- rubidium thorium tin telluride Rb$_{2}$ThSnTe$_{4}$ [P2/m]: r2SCAN+rVV10 electron effective mass along [010] 0.46 m0, m$_{e}$* along [101] 0.73 m0, electron effective mass along an axis tilted 6 degrees from [10$\bar{1}$] 12 m0
- Ga3Sn(BO3)4 [R32]: r²SCAN effective hole mass parallel to the ab plane 3.8 m0, m$_{h}$* along c 0.95 m0